DFT results

Crystal  Symmetry  System  Method  Remark  Result
tetragonal SiS2  I-42d  As on Si's site  r2SCAN, against HSE06's band edges  -  As donor level below the conduction band minimum 2.26 eV; deepest defect transition level, from the nearer of the VBM and CBM 2.00 eV; acceptor ionization energy ΔEA from the valence band edge 2.20 eV
open-framework Si (Si24)  -  substitutional As impurity  a hydrogen-like model (on r2SCAN's band mass)  a hydrogen-like estimate  As donor level below the conduction band minimum 0.03 eV; deepest defect transition level, from the nearer of the VBM and CBM 0.03 eV